transition-state theory on rev-vdW-DF2//r2SCAN+rVV10 run on clean TiN(100), reaction [C5H7O2]* + MoCp2H2 → H* + [C5H7O2]MoH(C5H5)2* (MoCp2H2 = bis(cyclopentadienyl)dihydridomolybdenum) at a full inhibitor layer of acetylacetone (enol) (bound by Hacac → C5H7O2* + ½ H2; 3.4 per nm²), less one molecule per cell,, at a gas pressure of 10 Pa, in a 1.78 nm² simulation cell (remark: not checked against measurements; a spectator ligand has slipped on or left its metal; from a constrained structure, not a true saddle; the constraint may raise the top; the product can fall back, so it assumes a further step that takes 1 s; with estimated vibrations) finished: log10(r_net / s⁻¹) per site at 150 °C, competing reactions neglected = -44.8, log10(r_net / s⁻¹) per site at 250 °C, competing reactions neglected = -38.9, log10(r_net / s⁻¹) per site at 350 °C, competing reactions neglected = -34.9
r2SCAN on r2SCAN+rVV10 geometries run on hydrogenated amorphous carbon (a-C:H) with 36% H (modelled as C96H54), one triplet O2 molecule, at one cell's bottleneck, in a ring of 23 C atoms, centred 1.54 Å from the nearest atom of the undisturbed glass, closest contact O to H 2.02 Å (remark: not checked against measurements; the glass is a bond-switching model; the search can miss sites where the gas takes an electron or reacts; the top is approximate, as no saddle converged) finished: ETS − E_gas for permeation (TS: highest point of the easiest path through the glass, gas: free-gas reference state) = 1.55 eV, migration energy Em (deepest site to the peak of the lowest-barrier path across the glass) = 1.29 eV